When an O atom (in C13H17HfO4; bonded to C and Hf; accepting an H bond from O) of the adsorbed product of the step O-Hf(MeCp)2(OMe)* + O3 → O-Hf(MeCp)(OMe)(MeCpO3)* (earlier: Hf(MeCp)2Me(OMe) binds at O-H and loses Me as CH4) on α-cristobalite SiO2(101) with 4.9 single silanols per nm² (coverage 0.61 per nm²) is calculated with r²SCAN on r²SCAN+rVV10 geometries (remark: the product may have lower forms), the Bader effective charge of oxygen in the ground state is -1.22 e, the Bader atomic charge q(O) in the core-hole final state, hole charge counted is -0.72 e and the increase in the adsorbate's Bader electron population with the core hole (an overestimate of the charge transfer) is 0.15.
We ran RPBE at r²SCAN's lattice on substitutional Sn next to substitutional N (SnSi–NSi) in Si (elemental silicon) (charge 0, C3v symmetry, local vibrational mode: the only one, 2-fold degenerate) and found that its harmonic frequency calculated in the 64-atom host supercell with one k-point is 508 cm^-1.
We ran ωB97X-D3(BJ) on gaseous Rh(MeCp)(cod)⁺ (doublet, cation of: (1,5-cyclooctadiene)(methylcyclopentadienyl)rhodium) and found that its Hirshfeld charge of the rhodium atom is 0.42 e, its Hirshfeld (stockholder) charge of the MeCp moiety is 0.25 e, its Hirshfeld charge on the 1,5-cyclooctadiene ligand is 0.33 e, its Hirshfeld N_α − N_β for the Rh atom is 0.53, its Hirshfeld ρ_spin(MeCp) is 0.30 and its Hirshfeld spin population on the 1,5-cyclooctadiene ligand is 0.17.
We ran harmonic transition-state theory on rev-vdW-DF2 on the reaction Mo(N(CH3)2)(NH)* + H* → Mo(NH)* + HN(CH3)2* on Mo/N-terminated β-Mo2N(001) (remark: this method missed its lab check on barriers; the saddle is only one stage's, and another may be higher; a much lower path may exist; DFT didn't follow the whole path) and found that its log10(k_f/s⁻¹) at 200 °C, per site at unit coverages is -9.3, its log10(k_f/s⁻¹) at 300 °C, per site at unit coverages is -5.4 and its log10(k_f/s⁻¹) at 400 °C, per site at unit coverages is -2.6.
When the gas-phase bond fission of SbClBr2 yielding SbClBr + Br is calculated with B2GP-PLYP-D3(BJ)//ωB97X-D3(BJ) (remark: not checked against measurements), the bond cleavage energy at 0 K is 2.76 eV.
When one Kr atom on free-standing monolayer h-BN with a ten-atom hole (two fused rings) whose 8 rim atoms each carry one H (the relaxed defect's two sides differ, and one is called the upper, in its physisorption well on the upper side) is calculated with r²SCAN+rVV10, the height above the sheet's mid-plane is 2.36 Å, the in-plane radial distance r from the defect center is 0.62 Å, the net atomic charge of Kr from Bader analysis is 0.00 e, the d_min(guest Kr–sheet H) is 3.22 Å, the d_min(guest Kr–sheet N) is 3.71 Å and the max. atomic displacement (sheet) is 0.29 Å.
When H_i near the SiO2/Si-strained Si0.5Ge0.5(001) interface (amorphous SiO2 layer, 5.6 Å away from interface 1, bonded to 1 oxygen when the charge is +1 and to 1 silicon when it is -1) is calculated with r²SCAN (remark: one site in one model; shallow levels aren't counted; its depth differs with its charge), the stable defect charge at E_F − E_V = 0, with E_V that of Si0.5Ge0.5 is 1 e and the favored charge state under n-type-limit conditions, E_F = E_C of Si0.5Ge0.5 is -1 e.
When H2O2 adsorbed on the clean InP(110) surface (coverage 0.68 per nm², reacted: split into O (on P) and OH2 (on In), 1 O-O and 1 O-H bonds opened and 1 O-H bond formed) is calculated with RPBE-D3//r²SCAN+rVV10 (remark: the same calculation in r2SCAN+rVV10 missed its lab check; other products may be lower), the reaction energy for chemisorption from the gas, with reaction at the surface (negative = exothermic) is -3.87 eV.
When a C atom (bonded to 2 H, C and In; one of 3 alike) of intact adsorbed InEt3 on hydroxylated (0001) surface of α-Al2O3 with a bridging OH density of 15.3 nm⁻² (surface coverage 0.73 nm⁻²) is calculated with PBEsol ΔSCF on r²SCAN+rVV10 geometries (remark: its lab check passed, but had no case like this), the E_B(C 1s) (adsorbate-free surface E_vac = 0, calibrated to one experimental line) is 288.04 eV.
When the reaction Mo(CH2CHCH2)Cp(CO)2* + O* → Mo(CH2CCH2)Cp(CO)2* + OH* on Mo(321) is calculated with RPBE//rev-vdW-DF2 (remark: this method puts whole depositions too far uphill), the surface reaction energy ΔE, each adsorbate in its own cell is 0.04 eV.
When an O atom (bonded to 1 In and 2 Ga; 3.74 Å from the defect) at interstitial H (charge -1; as H on metal; nearest metals Ga at 1.8 Å, In at 2.0 Å, In at 2.7 Å, In at 3.0 Å and Ga at 3.0 Å) in amorphous 2:2:1 indium-gallium-zinc oxide is calculated with r²SCAN (remark: not checked against measurements; a learned potential made the glass; usually not the lowest form at this charge; without the cell's charged background, about 0.2 eV higher per unit of positive charge; with the core hole its sign may differ), the initial-state O 1s core-level binding energy shift relative to the O average in the defect-free film is -0.03 eV and the defect-induced initial-state shift in the O 1s binding energy of the same atom is -0.25 eV.
We ran r²SCAN on r²SCAN+rVV10 geometries on Gd_Hf–V_O complex at the 180° (010) domain wall in orthorhombic Pca2_1 HfO2 (wall: locally Pbca with tetragonal pattern reversed and polar layers in register, charge: +1, defect positions: (0, 0, 0) and (0.25, -0.25, -0.25) in nonpolar parent cell, site: O (CN 3), wall area per complex: 53 Å²) (remark: not checked against measurements; the defect partly reverses its neighbours; the defect changes its form as the wall passes; the defect's form is only metastable; uncorrected for its images' field, which can attract the wall) and found that its magnitude of the defect energy difference between the two domains is 0.219 eV.
We ran PBEsol on HSE06 geometries on a Ga vacancy with added 2 H (charge +1; 2.0 Å into the amorphous InGaZnO4 from the interface; nearest its centre are H at 1.4 Å, O at 1.5 Å and O at 1.6 Å) in a stack of amorphous InGaZnO4 capped with amorphous Al2O3 (remark: atoms' shifts narrowly missed their lab check; one small model of the interface; includes a wider rearrangement of the stack; a lower structure may be missing) and found that its defect-induced initial-state Zn 2p CLS of a single atom at 4.3 Å from the centre of the defect is 0.34 eV and its defect-induced initial-state Ga 2p CLS of a single atom at 4.7 Å from the centre of the defect is 0.35 eV.
We ran r²SCAN+rVV10 on the reaction Hf* + 4 F* + Hhfac(g) → Hf vacancy + HfF3(hfac)(g) + HF(g) at a top Hf atom (originally bonded to 5 F and 1 O) on amorphous HfO2 film surface carrying 6.7 fluorine atoms per nm² (A = 1.19 nm² per surface cell) (remark: this method missed its lab check on which materials etch; one patch of a glass that a learned potential made; the surface is metastable, as it has a lower form) and found that its overall reaction energy, normalised to the number of atoms removed is 4.18 eV.
When H-doped In2O3 (Ia-3, 4.17% of O sites substituted, 1.9×10²¹ cm⁻³) (neutral dopants in a periodic supercell, undoped r2SCAN lattice parameters, without SOC) is calculated with TASK on r²SCAN geometries (remark: not checked against measurements), the rigid-band Fermi level above the CBM of the pristine host at the same electron density is 1.593 eV and the rigid-band density of states at the Fermi level of the undoped host at the same electron concentration is 2.4e+21 per eV per cm³.
When an La atom inserted into amorphous Ga2O3 (lowest-energy site per supercell, averaged over supercells) is calculated with DD-PBE0 on r²SCAN geometries (remark: not checked against measurements; a learned potential made the glass; a charge between them is left out, as it didn't stay on the guest), the (+/3+) transition level above the valence band is 3.72 eV.
When Ru growth on Ru(0001) by thermal ALD, half-cycle A: Ru3(CO)12, half-cycle B: H2O (doses: 10 Pa for 2 s then 100 Pa for 10 s, with 5 s purges) is calculated with a mean-field microkinetic model on optB88-vdW//rev-vdW-DF2 (worse than guessing on published processes) (remark: this model missed its lab check; the model has no sink for the precursor's carbon, so any that stays limits growth; unlimited, CVD-like growth from an endless supply of gas), the net Ru loading per cycle at T = 100 °C is 2.2 atoms/nm².
We ran rev-vdW-DF2 on the dissociation of adsorbed SiH(CH3)3 into adsorbed Si(CH3)3 and H on F-precovered Ir(111) (11.6 F atoms per nm²) (lateral cell area: 1.03 nm²) (remark: this method missed its lab check on clean surfaces' barriers; the clean surface's value is doubtful; it binds differently on the clean surface) and found that its change in transition-state energy from the clean surface, with both energies relative to the gas is -1.87 eV.
We ran r²SCAN + Boltzmann transport with a constant relaxation time on Ni3Ti-type Pd3Zr (structure optimized with r2SCAN) (remark: this method missed its lab check on Hall coefficients for a constant mean free path; a component's sign depends on the scattering that is assumed) and found that its 295 K ordinary Hall coeff. (low field, B along a, − for electrons, + for holes) is 10.7 ×10⁻¹⁰ m³/C, its ordinary weak-field Hall coefficient at 295 K with the field along the c axis (negative for electron-like carriers) is 27.1 ×10⁻¹⁰ m³/C and its low-field ordinary Hall constant at 295 K, averaged over field directions (positive if hole-like) is 16.2 ×10⁻¹⁰ m³/C.
When a vacant Si site next to a vacant Si site (VSi–VSi) in zinc-blende GeSi (atomically ordered alloy, net magnetization 1 μB/cell (q = +1), 0 μB/cell (q = 0)) is calculated with DD-r²SCAN (remark: the same atoms are lower as another defect; it has rearranged away from the named sites; the spin is unsure; may be a broken-symmetry spin state; such values missed their lab check), the vertical emission energy for radiative capture of an electron by the defect in charge state +1 is 0.98 eV and the Franck-Condon photoionization energy for hole release from charge +1 is 0.12 eV.
We ran PBE0-D3(BJ) on the gas-phase reaction RuCp(SiH3)(CO)2 → RuCp(SiH3)(CO) + CO and found that its r(Ru-C), leaving ligand, reactant geometry is 1.859 Å, its Wiberg-Mayer bond order to the leaving group (total) is 1.06, its relaxed stretching force constant of the bond being broken is 354 N/m, its q_Bader(leaving ligand) in the reactant is -0.19 e and its electronic dissociation energy with fragments kept at their geometries in the reactant is 288 kJ mol⁻¹.
When the reaction SiBr3N(CH3)2* → N(CH3)2* + SiBr3* on Si-terminated C49-TiSi2(021) (axes a < c < b) is calculated with RPBE//rev-vdW-DF2 (remark: not checked against measurements), the surface reaction energy ΔE, each adsorbate in its own cell is -0.44 eV.
When polar orthorhombic (Pca21) Hf0.5Zr0.5O2 with Ca on 3.12% of the cation sites, compensating vacancies on 1.56% of the O sites and uncompensated vacancies on 3.12% of the O sites (stress-free, one quasi-random Zr16Hf15CaO61 cell, single domain, axis 1 the long one and 3 along the polarization as counted from fluorite) is calculated with HSE (remark: not checked against measurements), the stiffness coefficient C11 is 358 GPa, the stiffness coefficient C22 is 395 GPa, the stiffness coefficient C33 is 391 GPa, the stiffness coefficient C23 is 130 GPa, the stiffness coefficient C13 is 108 GPa and the stiffness coefficient C12 is 138 GPa.
We ran r²SCAN on an O atom (bonded to 2 In and 1 Ga; 3.36 Å from the defect) at interstitial H (charge -1; as H on metal; nearest metals Zn at 1.5 Å, In at 2.0 Å, In at 3.3 Å, Zn at 3.6 Å and In at 3.7 Å) in amorphous 1:1:2 indium-gallium-zinc oxide (remark: such values missed their lab check; a learned potential made the glass; usually not the lowest form at this charge; includes a lasting rearrangement of the glass) and found that its ¹⁷O quadrupole coupling constant (C_Q) is 4.59 MHz and its electric-field-gradient (EFG) asymmetry η is 0.39.